Computed values

r2SCAN predicts that Y2CoRu3Si4 (P-4m2, No. 115) has a reflectance (450 nm) of 42 %, a reflectance (550 nm) of 46 %, a reflectance (633 nm) of 47 % and a reflectance (650 nm) of 47 %.
r2SCAN gives TiCoRhSn (F-43m, No. 216) a reflectance (450 nm) of 53 %, a reflectance (550 nm) of 57 %, a reflectance (633 nm) of 51 % and a reflectance (650 nm) of 51 %.